Simulation summary

a-InGaZnO4 at a low density of 4.75 g/cm³, In atom (neighbours O at 2.10, 2.11, 2.14, 2.21 and 2.38 Å; nearest metal Zn at 2.75 Å; 5.88 Å from the defect) at an O vacancy holding one H (charge 0; as H on metal; the missing O was bonded to 2 In and 1 Ga; nearest metals Ga at 1.6 Å, In at 2.3 Å, In at 3.2 Å, Ga at 3.3 Å and In at 3.6 Å) by LAK on r2SCAN geometries (remark: not checked against measurements; a learned potential made the glass; the isotropic part lacks core polarization; this form is never the stable one in HSE06) => isotropic hyperfine constant A_iso of ¹¹⁵In 92.0 MHz, ¹¹⁵In hyperfine coupling tensor principal component (smallest in magnitude) 89.0 MHz, ¹¹⁵In A-tensor principal value (middle by absolute value) 89.0 MHz, ¹¹⁵In hyperfine coupling tensor principal component (largest in magnitude) 99.0 MHz